Simulation summary

We ran PBEsol on HSE06 geometries on a substitutional Sb impurity at the Ga site (Sb_{Ga}) in wurtzite GaN (charge +1, spin 1/2, about C3v symmetry, nucleus: Ga with 4 N at 1.93 to 1.96 Å, 1.96 Å from the atom with the most spin, mean of 3 alike) and found that its ⁶⁹Ga quadrupole coupling constant is 11.2 MHz and its spin density integrated over the atom's Voronoi cell is 0.003 electrons.